First-principles data

Sn₂CdZnO₆ (Cm, no. 8) (uniaxial [001] strain of -2.25%) was studied in PBE (remark: doubtful), where its hole effective mass (harmonic mean over directions) equals 5.927 m0.

AgLi₄F₅ (C2/m, no. 12) (under biaxial strain of -0.75% in the (001) plane) was studied in PBEsol (remark: doubtful), where its hole effective mass (harmonic mean over directions) equals 2.748 m0.

Zr3Si3N8 (Pm) was studied in PBEsol (remark: doubtful), where its hole effective mass (harmonic mean over directions) equals 1.454 m0.

Within LDA, YGaAl2N4 (P-42m) (on the lattice of InGaAl2N4) is found to have a hole effective mass (harmonic mean over directions) of 1.796 m0.

GeSi2O6 (C2) (+0.5% biaxial strain in the (100) plane) was studied in PBE (remark: doubtful), where its hole effective mass (harmonic mean over directions) equals 3.514 m0.

AlGa₃PAs₃ (Amm2, no. 38) (uniaxial [010] strain of -0.8%) was studied in GLLB-SC, where its hole effective mass (harmonic mean over directions) equals 0.170 m0.

Within vdW-DF-cx, Hf₃TeSSe₄ (Cm, no. 8) (remark: doubtful: the gap is so narrow that the bands may be inverted) is found to have a hole effective mass (harmonic mean over directions) of 0.238 m0.

SnHf₂SiO₈ (I4̄m2, no. 119) (under biaxial strain of +2% in the (100) plane) was studied in r²SCAN (remark: doubtful), where its hole effective mass (harmonic mean over directions) equals 1.661 m0.

A sheet of BaIn2Te4 was studied in GLLB-SC, where its hole effective mass (harmonic mean over directions) equals 0.365 m0.

TiSiC₂ (P6₃mc, no. 186) (under uniaxial strain of -4.5% in the [11̄00] direction, other dimensions fixed) was studied in PBE, where its hole effective mass (harmonic mean over directions) equals 0.455 m0, its energy relative to the unstrained structure equals 26.33 meV per atom and its σ_uniaxial (tensile > 0) equals -16.13 GPa.

Sc₂O₂Se (I4/mmm, no. 139) was studied in PBE, where its hole effective mass (harmonic mean over directions) equals 0.501 m0, its G_VRH equals 27.45 GPa, its Hill-averaged Young's modulus equals 75.26 GPa, its elastic modulus C11 equals 223.5 GPa and its elastic modulus C12 equals 58.70 GPa.

Ti₃HfO₈ (C2/m, no. 12) (uniaxial [001] strain of -1.5%) was studied in PBE, where its hole effective mass (harmonic mean over directions) equals 3.018 m0, its energy relative to the unstrained structure equals 1.167 meV per atom and its σ_uniaxial (tensile > 0) equals -2.155 GPa.

InCu₂YO₄ (C2/m, no. 12) was studied in LDA (remark: doubtful), where its hole effective mass (harmonic mean over directions) equals 3.103 m0.

willemite-II Si₃N₄ (I4̄3d, no. 220) (under biaxial strain of +3% in the (001) plane) was studied in r2SCAN+rVV10 (remark: doubtful), where its hole effective mass (harmonic mean over directions) equals 1.355 m0.

Within mBJ, Mg2TiSiO6 (R-3) (R-3 order with 100% unlike pairs) (remark: doubtful) is found to have a hole effective mass (harmonic mean over directions) of 3.528 m0.

Ga₃InSc₂N₆ (Amm2, no. 38) was studied in LDA, where its hole effective mass (harmonic mean over directions) equals 0.676 m0.

Within PBE, AlGaN₂ (Pmc2₁, no. 26) is found to have a hole effective mass (harmonic mean over directions) of 0.594 m0.

Mg₄GeSiO₈ (P3m1, no. 156) (uniaxial [0001] strain of -0.8%) was studied in r²SCAN, where its hole effective mass (harmonic mean over directions) equals 3.697 m0, its energy relative to the unstrained structure equals 0.765 meV per atom and its σ_uniaxial (tensile > 0) equals -2.595 GPa.

ZnPdP₄ (Pc, no. 7) (uniaxial [001] strain of -1%) was studied in PBEsol, where its hole effective mass (harmonic mean over directions) equals 0.602 m0, its energy relative to the unstrained structure equals 0.759 meV per atom and its σ_uniaxial (tensile > 0) equals -1.375 GPa.

SnSi₃O₈ (C2, no. 5) (-3.6% biaxial strain parallel to (001), zero out-of-plane strain) was studied in PBEsol, where its hole effective mass (harmonic mean over directions) equals 3.323 m0, its energy relative to the unstrained structure equals 5.311 meV per atom and its average in-plane stress (tensile positive) equals -1.202 GPa.

Within rVV10, Sc₂Ge₂S₅ (P3̄m1, no. 164) is found to have a hole effective mass (harmonic mean over directions) of 0.593 m0, a G_VRH of 24.13 GPa, a Hill-averaged Young's modulus of 61.69 GPa, an elastic modulus C11 of 110.1 GPa and an elastic modulus C12 of 32.57 GPa.

xanthoconite Ag₃AsS₃ was studied in r²SCAN (remark: doubtful), where its hole effective mass (harmonic mean over directions) equals 1.374 m0.

Within PBE, MgCd₃S₂Se₂ (Cmm2, no. 35) is found to have a hole effective mass (harmonic mean over directions) of 0.325 m0.

Within PBE, Zn₂Cd₄SeS₅ (P3m1, no. 156) is found to have a hole effective mass (harmonic mean over directions) of 0.366 m0.

In₄Se₃S (P3m1, no. 156) was studied in PBE, where its hole effective mass (harmonic mean over directions) equals 0.154 m0.

Within LDA, TlF (Fm3̄m, no. 225) is found to have a hole effective mass (harmonic mean over directions) of 0.428 m0.

Within r2SCAN+D3(BJ), GeS₂ (Ibam, no. 72) (under biaxial strain of +2.4% in the (001) plane) is found to have a hole effective mass (harmonic mean over directions) of 2.094 m0, an energy relative to the unstrained structure of 1.919 meV per atom and an average in-plane stress (tensile positive) of 0.455 GPa.

K2NiF4-type ZrSr₂O₄ (uniaxial [001] strain of -2.4%) was studied in PBEsol, where its hole effective mass (harmonic mean over directions) equals 1.512 m0, its energy relative to the unstrained structure equals 6.048 meV per atom and its σ_uniaxial (tensile > 0) equals -5.290 GPa.

GaIn₂BiO₆ (R3, no. 146) was studied in vdW-DF-cx, where its hole effective mass (harmonic mean over directions) equals 2.719 m0.

Zr₂HfSn₃O₉ (Cmmm, no. 65) was studied in PBEsol, where its hole effective mass (harmonic mean over directions) equals 0.395 m0.

ZrO2 (Pca21) (-1% biaxial strain in the (001) plane) was studied in LDA, where its hole effective mass (harmonic mean over directions) equals 2.027 m0.

Within PBEsol, Ti₃SrBa₂O₉ (P3̄m1, no. 164) is found to have a hole effective mass (harmonic mean over directions) of 1.071 m0.